Calculated properties

Task: estimate the HSE06 result for a (100)-oriented FePd2Cu surface (space group I4/mmm, tetragonal) (film thickness 5.8 Å).
Answer: E_vac − E_F 4.49 eV

Q: What does HLE16 give for the Fe_Ru defect in NaRuF6 (space group R-3, rhombohedral) (1/4 substitution)?
A: The total magnetic moment per cell is 12.01 μB and the largest local magnetic moment (spin contribution) is 2.801 μB.

Q: What does optB88-vdW give for the neutral v_Al defect (site 1 of 6) in Ir3RhAl6 (space group P3m1, trigonal) (30-atom supercell)?
A: The mean density of states in a window of roughly ±0.4 eV centred on E_F is 0.440 states/eV per atom.

Q: What does r²SCAN+rVV10 give for S substituting for F in a sheet of AcFBrI (1 in 9)?
A: The calculated maximum gap around the Fermi energy is 2.875 eV and the calculated energy separation between the highest filled and lowest empty states is 0.953 eV.

Task: estimate the WC result for a (010)-oriented La3Pd2Au3 surface (space group Cmcm, orthorhombic) (film thickness 10.5 Å).
Answer: E_vac − E_F 2.44 eV

Q: What does vdW-DF2 give for the (10-10) surface of Hf2Mn3Fe (space group P63/mmc) (4.2 Å film) (remark: doubtful: it includes the strain energy of another functional's geometry)?
A: The specific surface energy is 2.00 J m⁻².

Q: What does PBEsol give for a (111)-oriented Mg6Bi2N surface (space group Fm-3m, cubic) (film thickness 10.4 Å)?
A: The E_vac − E_F is 3.60 eV.

Q: What does MACE-MPA-0 (machine-learned potential) give for the Ag_Cd defect in chalcopyrite cadmium germanium arsenide (space group I-42d, tetragonal) (1/10 substitution)?
A: The energy of substitution is 0.57 eV.

Task: estimate the rVV10 result for Pb3GeSe4 (space group C2/m, monoclinic).
Answer: arithmetic mean of the Voigt and Reuss shear moduli 13.04 GPa, aggregate Young's modulus Y (VRH) 33.62 GPa and Poisson's ratio (Hill) 0.289

Q: What does r²SCAN give for the (11-20) surface of Ti2AgAl3 (space group P3m1) (7.3 Å film)?
A: The specific surface energy is 1.42 J m⁻².

Task: estimate the HSE06 result for a (010)-oriented HfTiSi2O8 surface (space group Immm, orthorhombic) (film thickness 9.4 Å).
Answer: IP 8.57 eV

Q: What does PBEsol give for Cd6SSe5 (space group P31m, trigonal)?
A: The calculated band gap is 0.60 eV.

Task: estimate the HSE06 result for Al5P2AsSb2 (space group Imm2, orthorhombic).
Answer: calculated band gap 1.32 eV

Q: What does HSE06 give for Mg3La4 (space group P2/m, monoclinic)?
A: The mean density of states in a window of roughly ±0.4 eV centred on E_F is 1.071 states/eV per atom.

Task: estimate the PBEsol result for Ni2GaS3 (space group Cc, monoclinic).
Answer: θ_D from elastic constants 287.2 K

Q: What does optB88-vdW give for the neutral v_Cd defect (site 1 of 6) in Cd8S7Se (space group Pmm2, orthorhombic) (32-atom cell, chemical potentials of the pure elements) (remark: doubtful: it includes the strain energy of another functional's geometry)?
A: The defect formation energy is 3.61 eV.